Pd9Ni2Au in P4/mmm by PBEsol => net magnetization 0.28 μB/atom
PdGa4 in No. 68 by MACE-MPA-0 (machine-learned potential) => softest optical mode frequency at q = 0 (negative if unstable) -44.42 cm-1
RbLiZnS2 in No. 119 by PBEsol => formation energy from the elements -1.15 eV per atom
Fe6C3N2 in No. 166, at 2 gigapascals by MGGAC => near-Fermi-level density of states (DOS, window half-width ≈ 0.4 eV) 0.782 states/eV per atom